First-principles data

r²SCAN gives Li2Eu5O8 in C2/m an ωp of 0.36 eV, an rms band velocity at the Fermi level of 0.23 ×10⁵ m/s, a product of resistivity and mean free path of 96.5 ×10⁻¹⁶ Ω m², a smallest principal plasma frequency of 0.25 eV, a Drude plasma energy (maximum over directions) of 0.48 eV and a ρ0λ along the best axis of 57.0 ×10⁻¹⁶ Ω m².

r²SCAN gives BaSrCa4 in F-43m an ωp of 0.93 eV, an rms band velocity at the Fermi level of 2.19 ×10⁵ m/s, a product of resistivity and mean free path of 150 ×10⁻¹⁶ Ω m² and a transport spin polarization Pt of 49 %.

r²SCAN predicts that ErMg2 in P63/mmc has an ωp of 3.43 eV, an rms band velocity at the Fermi level of 3.68 ×10⁵ m/s, a product of resistivity and mean free path of 16.0 ×10⁻¹⁶ Ω m², a smallest principal plasma frequency of 3.27 eV, a Drude plasma energy (maximum over directions) of 3.51 eV and a ρ0λ along the best axis of 15.3 ×10⁻¹⁶ Ω m².

r2SCAN+rVV10 gives La4IrAsS2 in P2/m an ωp of 2.36 eV, an rms band velocity at the Fermi level of 2.80 ×10⁵ m/s, a product of resistivity and mean free path of 26.6 ×10⁻¹⁶ Ω m², a smallest principal plasma frequency of 1.94 eV, a Drude plasma energy (maximum over directions) of 2.77 eV and a ρ0λ along the best axis of 19.8 ×10⁻¹⁶ Ω m².

r²SCAN predicts that SrCu4Sb2 in R-3m has an ωp of 3.50 eV, an rms band velocity at the Fermi level of 5.67 ×10⁵ m/s, a product of resistivity and mean free path of 24.2 ×10⁻¹⁶ Ω m², a smallest principal plasma frequency of 3.12 eV, a Drude plasma energy (maximum over directions) of 3.67 eV and a ρ0λ along the best axis of 21.9 ×10⁻¹⁶ Ω m².

r²SCAN predicts that Sc4SnSbN in Cmcm has an ωp of 2.25 eV, an rms band velocity at the Fermi level of 2.95 ×10⁵ m/s, a product of resistivity and mean free path of 30.4 ×10⁻¹⁶ Ω m², a smallest principal plasma frequency of 1.90 eV, a Drude plasma energy (maximum over directions) of 2.41 eV and a ρ0λ along the best axis of 27.4 ×10⁻¹⁶ Ω m².

r²SCAN gives ZrNbSnC in P-3m1 an ωp of 4.44 eV, an rms band velocity at the Fermi level of 6.00 ×10⁵ m/s, a product of resistivity and mean free path of 16.3 ×10⁻¹⁶ Ω m², a smallest principal plasma frequency of 2.41 eV, a Drude plasma energy (maximum over directions) of 5.17 eV and a ρ0λ along the best axis of 12.3 ×10⁻¹⁶ Ω m².

r²SCAN gives RhIr4 in I4/m an ωp of 9.04 eV, an rms band velocity at the Fermi level of 6.73 ×10⁵ m/s, a product of resistivity and mean free path of 4.32 ×10⁻¹⁶ Ω m², a smallest principal plasma frequency of 8.96 eV, a Drude plasma energy (maximum over directions) of 9.20 eV and a ρ0λ along the best axis of 4.26 ×10⁻¹⁶ Ω m².

r²SCAN gives Mg3Pd2Cu in P4/mmm an ωp of 7.28 eV, an rms band velocity at the Fermi level of 9.34 ×10⁵ m/s, a product of resistivity and mean free path of 9.14 ×10⁻¹⁶ Ω m², a smallest principal plasma frequency of 7.13 eV, a Drude plasma energy (maximum over directions) of 7.57 eV and a ρ0λ along the best axis of 8.97 ×10⁻¹⁶ Ω m².

r²SCAN gives Ba2ZnGa3 in Cm an ωp of 3.19 eV, an rms band velocity at the Fermi level of 4.46 ×10⁵ m/s, a product of resistivity and mean free path of 23.0 ×10⁻¹⁶ Ω m², a smallest principal plasma frequency of 2.96 eV, a Drude plasma energy (maximum over directions) of 3.33 eV and a ρ0λ along the best axis of 20.7 ×10⁻¹⁶ Ω m².

r2SCAN+rVV10 predicts that ZnIrCl6 in C2 has an ωp of 1.07 eV, an rms band velocity at the Fermi level of 1.29 ×10⁵ m/s, a product of resistivity and mean free path of 59.8 ×10⁻¹⁶ Ω m², a smallest principal plasma frequency of 0.94 eV, a Drude plasma energy (maximum over directions) of 1.17 eV and a ρ0λ along the best axis of 52.3 ×10⁻¹⁶ Ω m².

r²SCAN predicts that MgPdAs in F-43m has an ωp of 6.01 eV, an rms band velocity at the Fermi level of 7.47 ×10⁵ m/s and a product of resistivity and mean free path of 10.7 ×10⁻¹⁶ Ω m².

r²SCAN gives BiRhSbO6 in P-31c an ωp of 1.37 eV, an rms band velocity at the Fermi level of 1.35 ×10⁵ m/s, a product of resistivity and mean free path of 38.1 ×10⁻¹⁶ Ω m², a smallest principal plasma frequency of 1.13 eV, a Drude plasma energy (maximum over directions) of 1.47 eV and a ρ0λ along the best axis of 34.0 ×10⁻¹⁶ Ω m².

r²SCAN predicts that ScHfGa6 in P4/mmm has an ωp of 6.01 eV, an rms band velocity at the Fermi level of 9.17 ×10⁵ m/s, a product of resistivity and mean free path of 13.7 ×10⁻¹⁶ Ω m², a smallest principal plasma frequency of 5.93 eV, a Drude plasma energy (maximum over directions) of 6.16 eV and a ρ0λ along the best axis of 13.4 ×10⁻¹⁶ Ω m².

r²SCAN gives Ca4YAg5 in P4/mmm an ωp of 5.32 eV, an rms band velocity at the Fermi level of 5.90 ×10⁵ m/s, a product of resistivity and mean free path of 11.3 ×10⁻¹⁶ Ω m², a smallest principal plasma frequency of 4.88 eV, a Drude plasma energy (maximum over directions) of 5.53 eV and a ρ0λ along the best axis of 10.4 ×10⁻¹⁶ Ω m².

r²SCAN predicts that RuIrGa2 in Fm-3m has an ωp of 6.75 eV, an rms band velocity at the Fermi level of 10.1 ×10⁵ m/s and a product of resistivity and mean free path of 10.9 ×10⁻¹⁶ Ω m².

r²SCAN predicts that Nb3V3Sb2 in Pmm2 has an ωp of 2.08 eV, an rms band velocity at the Fermi level of 2.77 ×10⁵ m/s, a product of resistivity and mean free path of 33.9 ×10⁻¹⁶ Ω m², a smallest principal plasma frequency of 2.01 eV, a Drude plasma energy (maximum over directions) of 2.21 eV and a ρ0λ along the best axis of 32.1 ×10⁻¹⁶ Ω m².

r²SCAN predicts that Ti6CoNi2 in Amm2 has an ωp of 2.23 eV, an rms band velocity at the Fermi level of 2.24 ×10⁵ m/s, a product of resistivity and mean free path of 24.5 ×10⁻¹⁶ Ω m², a smallest principal plasma frequency of 2.03 eV, a Drude plasma energy (maximum over directions) of 2.34 eV and a ρ0λ along the best axis of 23.0 ×10⁻¹⁶ Ω m².

r²SCAN gives BaAgIn2Ge in I4mm an ωp of 3.66 eV, an rms band velocity at the Fermi level of 7.72 ×10⁵ m/s, a product of resistivity and mean free path of 31.3 ×10⁻¹⁶ Ω m², a smallest principal plasma frequency of 1.72 eV, a Drude plasma energy (maximum over directions) of 4.32 eV and a ρ0λ along the best axis of 22.9 ×10⁻¹⁶ Ω m².

r²SCAN predicts that Cu2AuSnSe4 in I-42m has an ωp of 2.78 eV, an rms band velocity at the Fermi level of 3.72 ×10⁵ m/s, a product of resistivity and mean free path of 24.7 ×10⁻¹⁶ Ω m², a smallest principal plasma frequency of 2.76 eV, a Drude plasma energy (maximum over directions) of 2.82 eV and a ρ0λ along the best axis of 24.1 ×10⁻¹⁶ Ω m².

r²SCAN gives Gd3Mg3InGa2 in P-62m an ωp of 1.26 eV, an rms band velocity at the Fermi level of 3.55 ×10⁵ m/s, a product of resistivity and mean free path of 114 ×10⁻¹⁶ Ω m², a smallest principal plasma frequency of 0.91 eV, a Drude plasma energy (maximum over directions) of 1.76 eV and a ρ0λ along the best axis of 62.1 ×10⁻¹⁶ Ω m².

r2SCAN+rVV10 predicts that Zr3VTe8 in C2/m has an ωp of 1.89 eV, an rms band velocity at the Fermi level of 2.89 ×10⁵ m/s, a product of resistivity and mean free path of 56.3 ×10⁻¹⁶ Ω m², a smallest principal plasma frequency of 1.05 eV, a Drude plasma energy (maximum over directions) of 2.28 eV and a ρ0λ along the best axis of 38.8 ×10⁻¹⁶ Ω m².

r²SCAN gives CaPtAl5 in P4/mmm an ωp of 5.02 eV, an rms band velocity at the Fermi level of 8.52 ×10⁵ m/s, a product of resistivity and mean free path of 17.3 ×10⁻¹⁶ Ω m², a smallest principal plasma frequency of 3.81 eV, a Drude plasma energy (maximum over directions) of 5.53 eV and a ρ0λ along the best axis of 14.6 ×10⁻¹⁶ Ω m².

r²SCAN gives CrCo5Al4 in P4/mmm an ωp of 3.01 eV, an rms band velocity at the Fermi level of 3.21 ×10⁵ m/s, a product of resistivity and mean free path of 20.7 ×10⁻¹⁶ Ω m², a smallest principal plasma frequency of 2.66 eV, a Drude plasma energy (maximum over directions) of 3.18 eV and a ρ0λ along the best axis of 19.9 ×10⁻¹⁶ Ω m².

r²SCAN predicts that MnPt2 in I41/amd has an ωp of 3.30 eV, an rms band velocity at the Fermi level of 4.30 ×10⁵ m/s, a product of resistivity and mean free path of 21.7 ×10⁻¹⁶ Ω m², a smallest principal plasma frequency of 2.08 eV, a Drude plasma energy (maximum over directions) of 3.76 eV and a ρ0λ along the best axis of 16.6 ×10⁻¹⁶ Ω m².

r²SCAN gives Ca3Ga2Si4 in C2/m an ωp of 4.22 eV, an rms band velocity at the Fermi level of 6.44 ×10⁵ m/s, a product of resistivity and mean free path of 19.1 ×10⁻¹⁶ Ω m², a smallest principal plasma frequency of 2.63 eV, a Drude plasma energy (maximum over directions) of 5.29 eV and a ρ0λ along the best axis of 12.8 ×10⁻¹⁶ Ω m².

r²SCAN gives PdAgAu2 in Fm-3m an ωp of 6.75 eV, an rms band velocity at the Fermi level of 10.5 ×10⁵ m/s and a product of resistivity and mean free path of 11.5 ×10⁻¹⁶ Ω m².

r²SCAN predicts that Ta3Mo2Mn in Cmmm has an ωp of 5.94 eV, an rms band velocity at the Fermi level of 6.13 ×10⁵ m/s, a product of resistivity and mean free path of 9.10 ×10⁻¹⁶ Ω m², a smallest principal plasma frequency of 5.53 eV, a Drude plasma energy (maximum over directions) of 6.31 eV and a ρ0λ along the best axis of 8.49 ×10⁻¹⁶ Ω m².

r²SCAN predicts that TiFeRuIr in F-43m has an ωp of 3.42 eV, an rms band velocity at the Fermi level of 5.37 ×10⁵ m/s, a product of resistivity and mean free path of 23.6 ×10⁻¹⁶ Ω m² and a transport spin polarization Pt of 11 %.

r²SCAN gives Ta3Fe in P4/mmm an ωp of 5.08 eV, an rms band velocity at the Fermi level of 5.38 ×10⁵ m/s, a product of resistivity and mean free path of 10.8 ×10⁻¹⁶ Ω m², a smallest principal plasma frequency of 3.22 eV, a Drude plasma energy (maximum over directions) of 5.79 eV and a ρ0λ along the best axis of 8.25 ×10⁻¹⁶ Ω m².

r²SCAN gives Y2IrAl8 in P4/mmm an ωp of 4.63 eV, an rms band velocity at the Fermi level of 7.68 ×10⁵ m/s, a product of resistivity and mean free path of 18.6 ×10⁻¹⁶ Ω m², a smallest principal plasma frequency of 3.23 eV, a Drude plasma energy (maximum over directions) of 5.19 eV and a ρ0λ along the best axis of 15.3 ×10⁻¹⁶ Ω m².

r²SCAN predicts that SrCa6Mg6 in Immm has an ωp of 4.02 eV, an rms band velocity at the Fermi level of 4.98 ×10⁵ m/s, a product of resistivity and mean free path of 16.3 ×10⁻¹⁶ Ω m², a smallest principal plasma frequency of 3.55 eV, a Drude plasma energy (maximum over directions) of 4.50 eV and a ρ0λ along the best axis of 13.2 ×10⁻¹⁶ Ω m².